Calculated properties

At the DFT-r2SCAN level, Li₁₄Zn₁₂N₁₃ (R3, #146) shows an enthalpy of formation of -0.4 eV atom⁻¹.
At the DFT-r2SCAN level, KCaSbO₄ (Pbcn, #60) shows an enthalpy of formation of -2.2 eV atom⁻¹.
At the r²SCAN+rVV10 level, InAlF₄ (P4/mbm, #127) shows an enthalpy of formation of -3.2 eV atom⁻¹.
According to r²SCAN+U, MnSb₂O₆ (P321, #150) has an enthalpy of formation of -1.8 eV atom⁻¹.
According to r²SCAN+rVV10, FeSb₈(BF₄)₇F₃₆ (Pm, #6) has an enthalpy of formation of -2.6 eV atom⁻¹.
At the DFT-r2SCAN level, V₄Mn₃Co (Im-3m, #229) shows an enthalpy of formation of -0.2 eV atom⁻¹.
At the r²SCAN+rVV10 level, MgTiN2 (R-3m) shows an enthalpy of formation of -1.6 eV atom⁻¹.
According to DFT-r2SCAN, SrZnO₂ (P4/mmm, #123) has an enthalpy of formation of -2.2 eV atom⁻¹.